Formula	Space group	Method	Bulk modulus [GPa]
3R-CuScO₂	-	DFT-r2SCAN	150
CsTlTi₄V₆O₂₄	No. 4	r2SCAN+U	73
Zn2OSe	I-42d	DFT-r2SCAN	98
TaMo₂	No. 164	DFT-r2SCAN	251
LiSr2Ge3	Fddd	r2SCAN+rVV10	45
K₆AlO₃	No. 2	DFT-r2SCAN	7
P₂S₃	No. 14	r2SCAN+rVV10	20
MoTc₂C₂	No. 194	DFT-r2SCAN	360
HgGa2Si4Se2	P63/mmc	r2SCAN+rVV10	39
Na₂HgSiS₄	No. 82	r2SCAN+rVV10	34
LaNiAsO₆	No. 188	DFT-r2SCAN	167
Zn₂GeS₄	No. 121	DFT-r2SCAN	47